Calculated properties

Calculations on holes in triclinic Cu4In3AlSe8 (space group P1) with HSE06 + SOC yield a Seebeck coefficient at 900 K (doping 1e+18 per cm³) of 664 μV/K, a Seebeck coefficient at 900 K (doping 1e+19 per cm³) of 492 μV/K, a Seebeck coefficient at 900 K (doping 1e+20 per cm³) of 299 μV/K and a Seebeck coefficient at 900 K (doping 1e+21 per cm³) of 133 μV/K.

With r2SCAN + SOC, we obtain for negative charge carriers (e⁻) in tetragonal Zn2GeTe4 (space group I-42m) (remark: The undoped crystal's own electrons and holes change the coefficient by 10 μV/K or more up to 10¹⁸ per cm³ at 600 K and up to 10¹⁹ at 900 K, and the second set's often at heavier doping and lower temperature too. Those values hang on the gap, and on giving electrons and holes the same relaxation time. r2SCAN usually makes a gap too narrow. HSE06 gives these bands a gap of 0.88 eV) a Seebeck coefficient at 900 K (doping 1e+18 per cm³) of -40 μV/K, a Seebeck coefficient at 900 K (doping 1e+19 per cm³) of -301 μV/K, a Seebeck coefficient at 900 K (doping 1e+20 per cm³) of -220 μV/K and a Seebeck coefficient at 900 K (doping 1e+21 per cm³) of -96 μV/K.

With r2SCAN + SOC, we obtain for holes in tetragonal ordered Mg0.5Hg0.5Te (space group P-4m2) (remark: The undoped crystal's own electrons and holes change the coefficient by 10 μV/K or more up to 10¹⁸ per cm³ at 900 K, and the second set's often at heavier doping and lower temperature too. Those values hang on the gap, and on giving electrons and holes the same relaxation time. r2SCAN usually makes a gap too narrow. HSE06 gives these bands a gap of 1.13 eV) a Seebeck coefficient at 900 K (doping 1e+18 per cm³) of 527 μV/K, a Seebeck coefficient at 900 K (doping 1e+19 per cm³) of 450 μV/K, a Seebeck coefficient at 900 K (doping 1e+20 per cm³) of 260 μV/K and a Seebeck coefficient at 900 K (doping 1e+21 per cm³) of 109 μV/K.

With r2SCAN + SOC, we obtain for negative charge carriers (e⁻) in monoclinic YAg3P2S8 (space group C2/c) a Seebeck coefficient at 900 K (doping 1e+18 per cm³) of -707 μV/K, a Seebeck coefficient at 900 K (doping 1e+19 per cm³) of -509 μV/K, a Seebeck coefficient at 900 K (doping 1e+20 per cm³) of -312 μV/K and a Seebeck coefficient at 900 K (doping 1e+21 per cm³) of -120 μV/K.

With HSE06 + SOC, we obtain for negative charge carriers (e⁻) in orthorhombic SrPbO3 (space group Pnma) a Seebeck coefficient at 900 K (doping 1e+18 per cm³) of -534 μV/K, a Seebeck coefficient at 900 K (doping 1e+19 per cm³) of -338 μV/K and a Seebeck coefficient at 900 K (doping 1e+20 per cm³) of -157 μV/K.

Calculations on holes in orthorhombic AlTaO4 (space group Pbcn) with r2SCAN + SOC yield a Seebeck coefficient at 900 K (doping 1e+18 per cm³) of 818 μV/K, a Seebeck coefficient at 900 K (doping 1e+19 per cm³) of 620 μV/K, a Seebeck coefficient at 900 K (doping 1e+20 per cm³) of 422 μV/K and a Seebeck coefficient at 900 K (doping 1e+21 per cm³) of 231 μV/K.

Calculations on holes in ZnIn3AsTe4 (space group P1) with HSE06 + SOC yield a Seebeck coefficient at 900 K (doping 1e+18 per cm³) of 608 μV/K, a Seebeck coefficient at 900 K (doping 1e+19 per cm³) of 412 μV/K, a Seebeck coefficient at 900 K (doping 1e+20 per cm³) of 223 μV/K and a Seebeck coefficient at 900 K (doping 1e+21 per cm³) of 78 μV/K.

With HSE06 + SOC, we obtain for negative charge carriers (e⁻) in trigonal SrGe4O9 (space group P321) a Seebeck coefficient at 900 K (doping 1e+18 per cm³) of -513 μV/K, a Seebeck coefficient at 900 K (doping 1e+19 per cm³) of -317 μV/K and a Seebeck coefficient at 900 K (doping 1e+20 per cm³) of -140 μV/K.